DFT results

crystal & method & remark & activation barrier from the adsorbed reactant [eV] \\
\hline
reaction RuO(MeCp)* → RuO* + (MeCp)* on Ru(0001) & RPBE//rev-vdW-DF2 & DFT didn't follow the whole path & 1.94 \\
PF* + * → F* + P* on Mo(110), with * a surface site & rev-vdW-DF2 & this method missed its lab check & 0.51 \\